DFT results

Cs2AgPBr6 in Fm-3m, No. 225 | r2SCAN+rVV10 | hole mass in the heaviest direction: 0.35 mₑ | holes' distance to the next band at their edge: 1.13 eV | electrons' least distance to the next band, among the states near their edge: 2.37 eV | holes' least distance to the next band, among the states near their edge: 1.03 eV | greatest mass of either carrier in any direction: 0.35 mₑ | greater of the two carriers' density-of-states masses: 1.02 mₑ
RaBaPt2 in P-6m2 | PBEsol | formation energy: -0.68 eV per atom
ThSbSe in P4/nmm, No. 129 | r2SCAN+rVV10, for the best-conducting or the mean polarisation (remark: above a zero of ε1 at 1.95 eV that is too damped to count) | energy of the lowest plasmon for the best-conducting or the mean polarisation: 16.32 eV
Li4BeP2 in P-4m2 | HSE06 | volume: 12.5 Å³ per atom